Calculated properties

According to HSE06, the (001) face of AuCuS₃Se (P2₁/m) (t_film = 22.9 Å) has an ionization potential of 5.64 eV.
According to SCAN, a freestanding sheet of bulk Janus 2H-MoSSe (1L nanosheet) (remark: doubtful) has an ionization potential of 6.26 eV.
At the r²SCAN level, the (110) face of Mg₂STe (I-42d) (t_film = 10.7 Å) shows an ionization potential of 6.04 eV.
According to PBEsol, the (010) face of Au₂I₄RbTl (I222) (t_film = 4.3 Å) has an ionization potential of 5.60 eV.
According to r²SCAN+D3(BJ)-ATM, the (010) face of CLiNS (Pnma) (t_film = 3.6 Å) has an ionization potential of 6.80 eV.
At the sX-LDA level, the (11-20) face of AtBaBiSr (R3m) (t_film = 10.0 Å) shows an ionization potential of 3.77 eV.
According to r²SCAN+rVV10, the (010) face of AsCdPPb (Cc) (t_film = 12.9 Å) has an ionization potential of 5.13 eV.
According to LAK, the (11-20) surface of ZnAlSbTe (R3m) (8.7 Å film) has an ionization potential of 5.23 eV.
According to r²SCAN, Nb substituting for Zr in a sheet of ZrTiI4 (1 in 6) has an ionization potential of 3.99 eV.
According to HSEsol, the (001) face of O₆TaTi₂ (P4₂/mnm) (t_film = 4.5 Å) (remark: doubtful: this k-mesh is coarse for a metal) has an ionization potential of 4.91 eV.
According to LDA, the (010) face of In₂O₈SnTe (Cmmm) (t_film = 10.5 Å) has an ionization potential of 7.58 eV.
At the r²SCAN level, the (110) face of double perovskite barium yttrium niobate (t_film = 5.9 Å) shows an ionization potential of 5.20 eV.
At the PBEsol level, the (010) face of Ge₅S₂Se₂Te (Cm) (t_film = 5.9 Å) shows an ionization potential of 4.75 eV.
According to r²SCAN+D3(BJ)-ATM, the (010) face of AlAsGa₂Se₃ (Cm) (t_film = 3.9 Å) has an ionization potential of 6.24 eV.
At the MS1 level, a (001) film of Lu2ZrO5 (about 11 Å thick (on the ordered crystal's own axes), with Y for the outermost Lu) shows an ionization potential of 4.33 eV.
At the r²SCAN level, the (11-20) face of Cd₂CsKSb₂ (P-3m1) (t_film = 7.2 Å) shows an ionization potential of 3.83 eV.
At the WC level, the (100) surface of Ga5PAs4 (I-4m2) (4.0 Å film) shows an ionization potential of 5.23 eV.
According to r²SCAN+D3(BJ), the (010) face of BrF₃K₂Pd (Amm2) (t_film = 9.9 Å) has an ionization potential of 5.40 eV.
According to r²SCAN, a freestanding sheet of BiSbSc₂Te₆ (remark: doubtful) has an ionization potential of 6.09 eV.
At the PBEsol level, a (11-20)-oriented slab of gadolinium sesquioxide (Gd₂O₃) (around 7 angstroms thick, outermost gadolinium swapped out for gallium) shows an ionization potential of 6.43 eV.
According to LDA, the (110) face of CaIrO3-type magnesium metagermanate (t_film = 10.8 Å) has an ionization potential of 6.42 eV.
At the HSE06 level, the (110) surface of CdAs2 (Pna21) (9.9 Å film) shows an ionization potential of 4.90 eV.
At the HSE03 level, the (100) face of iron difluoride (FeF₂) (C2/m) (t_film = 7.7 Å) (remark: not the ground state) shows an ionization potential of 6.96 eV.
At the HSE06@PBE level, the (11-20) face of Al₂As₃Ga (P3m1) (t_film = 8.0 Å) shows an ionization potential of 5.64 eV.